First-principles data

| crystal | space group | system | functional | EA [eV] |
|---|---|---|---|---|
| SrTeO₃·H₂O(100) surface | P2₁/c, monoclinic | H termination above O, from the bulk band edges | r²SCAN+rVV10 | 2.25 |